We ran r2SCAN on an O atom (neighbours Ga at 1.81 Å (which has 3 O), Ga at 1.88 Å (5 O), In at 2.12 Å (5 O); 2.1 Å from the defect) at an O vacancy with one H 3.6 Å away (charge -1; as H on metal; the missing O was bonded to 1 In, 2 Ga and 1 Zn; the metals nearest to the vacant site are Ga at 1.3 Å, In at 1.7 Å, Zn at 2.7 Å, Ga at 3.1 Å and Zn at 3.3 Å) in amorphous indium gallium zinc oxide with an atomic ratio of In:Ga:Zn = 2:1:3 (remark: not checked against measurements; a learned potential made the glass; metals trap two of the electrons, and in HSE06 such forms are almost never as stable as charge +1; without the cell's charged background, about 0.2 eV higher per unit of positive charge; with the core hole its sign may differ) and found that its initial-state O 1s binding-energy shift (relative to its element's mean in the defect-free film) is -0.31 eV and its initial-state O 1s binding-energy shift (relative to the same atom without the defect) is -0.59 eV.
We ran r2SCAN on an O atom (bonded to 1 In, 1 Ga and 1 Zn; 3.12 Å from the defect) at interstitial H (charge -1; as H on metal; nearest metals Ga at 1.6 Å, Ga at 2.7 Å, Zn at 2.7 Å, Zn at 3.0 Å and Zn at 3.3 Å) in amorphous indium gallium zinc oxide with an atomic ratio of In:Ga:Zn = 1:2:1 (remark: not checked against measurements; a learned potential made the glass; usually not the lowest form at this charge; without the cell's charged background, about 0.2 eV higher per unit of positive charge; with the core hole its sign may differ) and found that its initial-state O 1s binding-energy shift (relative to its element's mean in the defect-free film) is -0.30 eV and its initial-state O 1s binding-energy shift (relative to the same atom without the defect) is -0.12 eV.
When an O atom (bonded to 3 Ga; to 2 Ga and 1 Zn without the defect; 3.23 Å from the defect) at interstitial H (charge -1; as a hydroxyl; nearest metals Ga at 2.4 Å, Ga at 2.5 Å, Ga at 2.5 Å, Ga at 2.6 Å and Zn at 2.6 Å) in amorphous Ga-Zn-O with Ga:Zn = 5:1 is calculated with r2SCAN (remark: not checked against measurements; a learned potential made the glass; metals trap two of the electrons; includes a lasting rearrangement of the glass; without the cell's charged background, about 0.2 eV higher per unit of positive charge; with the core hole its sign may differ), the initial-state O 1s binding-energy shift (relative to its element's mean in the defect-free film) is -0.16 eV and the initial-state O 1s binding-energy shift (relative to the same atom without the defect) is -0.07 eV.
We ran r2SCAN on an O atom (bonded to 2 In and 2 Zn; 3.96 Å from the defect) at an O vacancy holding one H (charge +1; as H on metal; the missing O was bonded to 5 Zn; nearest metals Zn at 1.9 Å, Zn at 2.0 Å, Zn at 2.1 Å, Zn at 2.4 Å and Zn at 2.5 Å) in amorphous In-Zn oxide (In:Zn = 1:2) (remark: not checked against measurements; a learned potential made the glass; without the cell's charged background, about 0.2 eV higher per unit of positive charge; with the core hole its sign may differ) and found that its initial-state O 1s binding-energy shift (relative to its element's mean in the defect-free film) is -0.09 eV and its initial-state O 1s binding-energy shift (relative to the same atom without the defect) is -0.06 eV.
We ran r2SCAN on an O atom (bonded to 1 Ga and 3 Zn; 3.63 Å from the defect) at an O vacancy holding one H (charge -1; as H on metal; the missing O was bonded to 2 Ga and 2 Zn; nearest metals Ga at 1.1 Å, Ga at 1.7 Å, Zn at 2.3 Å, Zn at 2.4 Å and Zn at 3.5 Å) in amorphous Ga-Zn-O with Ga:Zn = 1:1 (remark: not checked against measurements; a learned potential made the glass; metals trap two of the electrons; without the cell's charged background, about 0.2 eV higher per unit of positive charge; with the core hole its sign may differ) and found that its initial-state O 1s binding-energy shift (relative to its element's mean in the defect-free film) is 0.22 eV and its initial-state O 1s binding-energy shift (relative to the same atom without the defect) is -0.03 eV.
We ran r2SCAN on an O atom (bonded to 4 Zn; 3.04 Å from the defect) at interstitial H (charge -1; as H on metal; nearest metals Zn at 1.7 Å, Zn at 1.7 Å, Zn at 2.2 Å, Zn at 2.8 Å and Zn at 3.4 Å) in amorphous Ga-Zn-O with Ga:Zn = 1:5 (remark: not checked against measurements; a learned potential made the glass; usually not the lowest form at this charge; without the cell's charged background, about 0.2 eV higher per unit of positive charge; with the core hole its sign may differ) and found that its initial-state O 1s binding-energy shift (relative to its element's mean in the defect-free film) is -0.44 eV and its initial-state O 1s binding-energy shift (relative to the same atom without the defect) is 0.13 eV.
When an O atom (bonded to 2 Ga and 1 Zn; 3.48 Å from the defect) at an O vacancy holding one H (charge +1; as H on metal; the missing O was bonded to 1 Ga and 3 Zn; nearest metals Zn at 1.7 Å, Zn at 2.1 Å, Ga at 2.7 Å, Zn at 2.7 Å and Ga at 3.5 Å) in amorphous indium gallium zinc oxide with an atomic ratio of In:Ga:Zn = 1:3:6 is calculated with r2SCAN (remark: not checked against measurements; a learned potential made the glass; without the cell's charged background, about 0.2 eV higher per unit of positive charge; with the core hole its sign may differ), the initial-state O 1s binding-energy shift (relative to its element's mean in the defect-free film) is -0.22 eV and the initial-state O 1s binding-energy shift (relative to the same atom without the defect) is -0.06 eV.
We ran r2SCAN on an O atom (bonded to 1 In, 1 Ga and 2 Zn; 2.64 Å from the defect) at an O vacancy with one H 3.6 Å away (charge -1; as H on metal; the missing O was bonded to 2 In and 1 Zn; the metals nearest to the vacant site are Zn at 1.4 Å, Ga at 1.5 Å, In at 2.4 Å, Zn at 2.9 Å and Zn at 3.5 Å) in InGaZnO4 (amorphous, quench rate = 3 K/ps) (remark: not checked against measurements; a learned potential made the glass; metals trap two of the electrons, and in HSE06 such forms are almost never as stable as charge +1; without the cell's charged background, about 0.2 eV higher per unit of positive charge; with the core hole its sign may differ) and found that its initial-state O 1s binding-energy shift (relative to its element's mean in the defect-free film) is 0.26 eV and its initial-state O 1s binding-energy shift (relative to the same atom without the defect) is 0.08 eV.
We ran r2SCAN on an O atom (neighbours Ga at 1.86 Å (which has 4 O), Zn at 1.92 Å (4 O), In at 2.15 Å (5 O); 2.91 Å from the defect) at an O vacancy (charge 0; the missing O was bonded to 3 In; nearest metals In at 1.7 Å, In at 2.0 Å, In at 2.3 Å, Ga at 3.0 Å and Ga at 3.5 Å) in amorphous indium gallium zinc oxide with an atomic ratio of In:Ga:Zn = 3:2:1 (remark: not checked against measurements; a learned potential made the glass; with the core hole its sign may differ) and found that its initial-state O 1s binding-energy shift (relative to its element's mean in the defect-free film) is 0.09 eV and its initial-state O 1s binding-energy shift (relative to the same atom without the defect) is 0.28 eV.
When an O atom (bonded to 3 In; to 3 In and 1 Zn without the defect; 1.59 Å from the defect) at interstitial H (charge +1; as a hydroxyl; nearest metals In at 2.6 Å, In at 2.6 Å, In at 2.6 Å, In at 2.8 Å and Zn at 2.8 Å) in amorphous In-Zn oxide (In:Zn = 5:1) is calculated with r2SCAN (remark: not checked against measurements; a learned potential made the glass; includes a lasting rearrangement of the glass; without the cell's charged background, about 0.2 eV higher per unit of positive charge; with the core hole its sign may differ), the initial-state O 1s binding-energy shift (relative to its element's mean in the defect-free film) is -0.30 eV and the initial-state O 1s binding-energy shift (relative to the same atom without the defect) is -0.34 eV.
We ran r2SCAN on an O atom (neighbours Ga at 1.81 Å (which has 4 O), In at 2.08 Å (5 O), In at 2.26 Å (5 O); 2.54 Å from the defect) at an O vacancy (charge 0; the missing O was bonded to 2 In and 1 Ga; nearest metals Ga at 1.5 Å, In at 1.8 Å, In at 2.3 Å, Ga at 3.4 Å and Ga at 3.4 Å) in amorphous In-Ga-O with In:Ga = 1:2 (remark: not checked against measurements; a learned potential made the glass; with the core hole its sign may differ) and found that its initial-state O 1s binding-energy shift (relative to its element's mean in the defect-free film) is -0.10 eV and its initial-state O 1s binding-energy shift (relative to the same atom without the defect) is 0.40 eV.
We ran r2SCAN on an O atom (bonded to 1 Ga and 2 Zn; to 1 Ga and 3 Zn without the defect; 2.76 Å from the defect) at an O vacancy (charge +2; the missing O was bonded to 4 Zn; nearest metals Zn at 2.4 Å, Zn at 2.5 Å, Zn at 2.7 Å, Zn at 2.8 Å and Zn at 3.2 Å) in amorphous Ga-Zn-O with Ga:Zn = 1:2 (remark: not checked against measurements; a learned potential made the glass; without the cell's charged background, about 0.2 eV higher per unit of positive charge; with the core hole its sign may differ) and found that its initial-state O 1s binding-energy shift (relative to its element's mean in the defect-free film) is 0.04 eV and its initial-state O 1s binding-energy shift (relative to the same atom without the defect) is 0.07 eV.
When an O atom (bonded to 4 Zn; 2.81 Å from the defect) at interstitial H (charge -1; as H on metal; nearest metals Zn at 1.6 Å, Zn at 1.7 Å, Zn at 2.8 Å, Zn at 3.1 Å and Zn at 3.2 Å) in amorphous In-Zn-O with In:Zn = 1:3 is calculated with r2SCAN (remark: not checked against measurements; a learned potential made the glass; usually not the lowest form at this charge; includes a lasting rearrangement of the glass; without the cell's charged background, about 0.2 eV higher per unit of positive charge; with the core hole its sign may differ), the initial-state O 1s binding-energy shift (relative to its element's mean in the defect-free film) is 0.23 eV and the initial-state O 1s binding-energy shift (relative to the same atom without the defect) is -0.01 eV.
When an O atom (bonded to 3 Ga; to 4 Ga without the defect; 2.50 Å from the defect) at interstitial H (charge -1; as a hydroxyl; nearest metals Ga at 2.5 Å, Ga at 2.5 Å, Ga at 2.6 Å, Ga at 2.6 Å and Ga at 3.0 Å) in amorphous In-Ga-O with In:Ga = 1:5 is calculated with r2SCAN (remark: not checked against measurements; a learned potential made the glass; metals trap two of the electrons, and in HSE06 such forms are almost never as stable as charge +1; without the cell's charged background, about 0.2 eV higher per unit of positive charge; with the core hole its sign may differ), the initial-state O 1s binding-energy shift (relative to its element's mean in the defect-free film) is -0.58 eV and the initial-state O 1s binding-energy shift (relative to the same atom without the defect) is -0.85 eV.
When an O atom (bonded to 1 In and 2 Ga; 3.58 Å from the defect) at an O vacancy holding one H (charge +1; as H on metal; the missing O was bonded to 1 In and 2 Zn; nearest metals Zn at 1.9 Å, Zn at 2.0 Å, In at 2.1 Å, In at 3.3 Å and Ga at 3.4 Å) in amorphous indium gallium zinc oxide with an atomic ratio of In:Ga:Zn = 3:1:2 is calculated with r2SCAN (remark: not checked against measurements; a learned potential made the glass; without the cell's charged background, about 0.2 eV higher per unit of positive charge; with the core hole its sign may differ), the initial-state O 1s binding-energy shift (relative to its element's mean in the defect-free film) is 0.20 eV and the initial-state O 1s binding-energy shift (relative to the same atom without the defect) is 0.04 eV.
When an O atom (bonded to 3 In and 1 Ga; 3.20 Å from the defect) at an O vacancy with one H 4.4 Å away (charge +1; as H on metal; the missing O was bonded to 1 In and 2 Ga; the metals nearest to the vacant site are Ga at 2.1 Å, Ga at 2.5 Å, In at 2.7 Å, In at 3.1 Å and Ga at 3.2 Å) in amorphous In-Ga-O with In:Ga = 2:1 is calculated with r2SCAN (remark: not checked against measurements; a learned potential made the glass; without the cell's charged background, about 0.2 eV higher per unit of positive charge; with the core hole its sign may differ), the initial-state O 1s binding-energy shift (relative to its element's mean in the defect-free film) is 0.33 eV and the initial-state O 1s binding-energy shift (relative to the same atom without the defect) is 0.26 eV.
We ran r2SCAN on an O atom (bonded to 3 In and 1 Ga; 3.11 Å from the defect) at interstitial H (charge -1; as H on metal; nearest metals In at 1.7 Å, Ga at 2.6 Å, In at 2.7 Å, Ga at 2.8 Å and Zn at 2.8 Å) in amorphous In-Ga-Zn oxide (In:Ga:Zn = 1:4:1) (remark: not checked against measurements; a learned potential made the glass; usually not the lowest form at this charge; without the cell's charged background, about 0.2 eV higher per unit of positive charge; with the core hole its sign may differ) and found that its initial-state O 1s binding-energy shift (relative to its element's mean in the defect-free film) is 0.09 eV and its initial-state O 1s binding-energy shift (relative to the same atom without the defect) is -0.08 eV.
We ran r2SCAN on an O atom (bonded to 3 In; 3.61 Å from the defect) at interstitial H (charge -1; as H on metal; nearest metals In at 1.7 Å, In at 3.1 Å, In at 3.1 Å, In at 3.2 Å and In at 3.5 Å) in In2O3 in the amorphous state (remark: not checked against measurements; a learned potential made the glass; usually not the lowest form at this charge; includes a lasting rearrangement of the glass; without the cell's charged background, about 0.2 eV higher per unit of positive charge; with the core hole its sign may differ) and found that its initial-state O 1s binding-energy shift (relative to its element's mean in the defect-free film) is -0.19 eV and its initial-state O 1s binding-energy shift (relative to the same atom without the defect) is -0.08 eV.
We ran r2SCAN on an O atom (bonded to 2 In and 2 Zn; 2.39 Å from the defect) at an O vacancy with one H 4.2 Å away (charge +1; as H on metal; the missing O was bonded to 3 In and 1 Zn; the metals nearest to the vacant site are In at 2.0 Å, In at 2.3 Å, In at 2.5 Å, Zn at 2.6 Å and Zn at 2.6 Å) in amorphous In-Zn-O with In:Zn = 1:1 (remark: not checked against measurements; a learned potential made the glass; without the cell's charged background, about 0.2 eV higher per unit of positive charge; with the core hole its sign may differ) and found that its initial-state O 1s binding-energy shift (relative to its element's mean in the defect-free film) is 0.37 eV and its initial-state O 1s binding-energy shift (relative to the same atom without the defect) is 0.20 eV.
When an O atom (bonded to 2 Ga and 1 Zn; 2.19 Å from the defect) at interstitial H (charge -1; as a hydroxyl; nearest metals Ga at 2.4 Å, Zn at 2.5 Å, Ga at 2.7 Å, Zn at 2.8 Å and Ga at 2.9 Å) in amorphous Ga-Zn-O with Ga:Zn = 2:1 is calculated with r2SCAN (remark: not checked against measurements; a learned potential made the glass; metals trap two of the electrons; includes a lasting rearrangement of the glass; without the cell's charged background, about 0.2 eV higher per unit of positive charge; with the core hole its sign may differ), the initial-state O 1s binding-energy shift (relative to its element's mean in the defect-free film) is 0.23 eV and the initial-state O 1s binding-energy shift (relative to the same atom without the defect) is 0.16 eV.
We ran r2SCAN on an O atom (neighbours Ga at 1.79 Å (which has 4 O), Ga at 1.96 Å (5 O), In at 2.33 Å (4 O); 3.23 Å from the defect) at an O vacancy with one H 2.5 Å away (charge -1; as H on metal; the missing O was bonded to 2 In, 1 Ga and 1 Zn; the metals nearest to the vacant site are In at 1.8 Å, In at 1.9 Å, Ga at 2.3 Å, Zn at 2.5 Å and Zn at 3.7 Å) in amorphous indium gallium zinc oxide with an atomic ratio of In:Ga:Zn = 1:3:2 (remark: not checked against measurements; a learned potential made the glass; metals trap two of the electrons, and in HSE06 such forms are almost never as stable as charge +1; without the cell's charged background, about 0.2 eV higher per unit of positive charge; with the core hole its sign may differ) and found that its initial-state O 1s binding-energy shift (relative to its element's mean in the defect-free film) is -0.38 eV and its initial-state O 1s binding-energy shift (relative to the same atom without the defect) is -0.52 eV.
When an O atom (bonded to 2 In and 2 Zn; 2.65 Å from the defect) at an O vacancy (charge 0; the missing O was bonded to 3 In and 1 Zn; nearest metals In at 1.2 Å, In at 2.2 Å, In at 2.4 Å, Zn at 2.6 Å and In at 3.6 Å) in amorphous In-Zn-O with In:Zn = 2:1 is calculated with r2SCAN (remark: not checked against measurements; a learned potential made the glass; it may ionize in a larger cell; with the core hole its sign may differ), the initial-state O 1s binding-energy shift (relative to its element's mean in the defect-free film) is 0.29 eV and the initial-state O 1s binding-energy shift (relative to the same atom without the defect) is 0.16 eV.
We ran r2SCAN on an O atom (bonded to 2 In, 1 Ga and 1 Zn; 3.82 Å from the defect) at interstitial H (charge -1; as H on metal; nearest metals In at 1.8 Å, In at 2.3 Å, In at 2.7 Å, In at 3.0 Å and Ga at 3.2 Å) in amorphous indium gallium zinc oxide with an atomic ratio of In:Ga:Zn = 3:1:1 (remark: not checked against measurements; a learned potential made the glass; usually not the lowest form at this charge; without the cell's charged background, about 0.2 eV higher per unit of positive charge; with the core hole its sign may differ) and found that its initial-state O 1s binding-energy shift (relative to its element's mean in the defect-free film) is -0.49 eV and its initial-state O 1s binding-energy shift (relative to the same atom without the defect) is 0.22 eV.
When an O atom (bonded to 1 In and 2 Ga; to 2 In and 2 Ga without the defect; 2.29 Å from the defect) at interstitial H (charge -1; as a hydroxyl; nearest metals In at 2.4 Å, Ga at 2.5 Å, In at 2.8 Å, In at 2.8 Å and In at 3.2 Å) in amorphous indium gallium zinc oxide with an atomic ratio of In:Ga:Zn = 2:1:1 is calculated with r2SCAN (remark: not checked against measurements; a learned potential made the glass; it may ionize in a larger cell; metals trap two of the electrons, and in HSE06 such forms are almost never as stable as charge +1; includes a lasting rearrangement of the glass; without the cell's charged background, about 0.2 eV higher per unit of positive charge; with the core hole its sign may differ), the initial-state O 1s binding-energy shift (relative to its element's mean in the defect-free film) is -0.01 eV and the initial-state O 1s binding-energy shift (relative to the same atom without the defect) is -0.43 eV.